| crystal | symmetry | case | functional | calculated minimum direct band gap [eV] |
|---|---|---|---|---|
| rhombohedral BrCl₂Rb | R-3m | +2% biaxial strain parallel to (0001) | evGW@r2SCAN | 6.586 |